Within DFT-r2SCAN, BaSr2Al9 [No. 166] is found to have a reflectivity at 450 nm of 65 %, a reflectivity at 550 nm of 63 %, a reflectivity at 633 nm of 66 % and a reflectivity at 650 nm of 66 %.

SrRhPdGe2 [No. 129] was studied in DFT-r2SCAN, where its energy width ΔE of the hyperbolic window equals 0.00 eV and its absorptive part ε2 of the interband dielectric function averaged from 800 to 2500 nm equals 32.

Fe4RhAu [No. 216] was studied in DFT-r2SCAN, where its saturation magnetisation μ_0M_s equals 1.78 T and its spin polarization at the Fermi level equals -53 %.

Within r²SCAN+rVV10, Y5As4Te [No. 71] is found to have an Im ε_inter at ħω = 3 eV of 9.8 and an Im ε_inter at ħω = 5 eV of 9.5.

C9H11CuNO3 [No. 2] was studied in r²SCAN+rVV10 shifted to the HSE06 gap, where its energy at which direct absorption first reaches 1 per micrometre equals 4.16 eV, its theoretical E_onset − Eg equals 0.02 eV, its energy at which direct absorption first reaches 10 per micrometre equals 4.16 eV, its α_dir(589 nm) equals 0.00 per μm and its limiting efficiency of a 0.5-micrometre-thick solar cell based on the direct absorption spectrum equals 0.0 %.

Sc3Cu2Zn4 [No. 12] was studied in DFT-r2SCAN, where its DOS at EF equals 0.51 per eV per atom.

CrTiBr6 [No. 15] was studied in r²SCAN+U+rVV10, where its Cr 3d PDOS per atom integrated over occupied states equals 4.5, its DOS-weighted average of E − E_VBM over occupied Cr 3d states equals -2.99 eV, its Ti 3d PDOS per atom integrated over occupied states equals 2.5, its DOS-weighted average of E − E_VBM over occupied Ti 3d states equals -2.15 eV, its Br 4p PDOS per atom integrated over occupied states equals 5.4 and its DOS-weighted average of E − E_VBM over occupied Br 4p states equals -2.72 eV.

Within r²SCAN+U+rVV10, KTiCl4 [No. 15] is found to have a K 3p PDOS per atom integrated over occupied states of 6.0, a DOS-weighted average of E − E_VBM over occupied K 3p states of -13.00 eV, a Ti 3d PDOS per atom integrated over occupied states of 2.4, a DOS-weighted average of E − E_VBM over occupied Ti 3d states of -2.61 eV, a Cl 3p PDOS per atom integrated over occupied states of 5.5 and a DOS-weighted average of E − E_VBM over occupied Cl 3p states of -3.10 eV.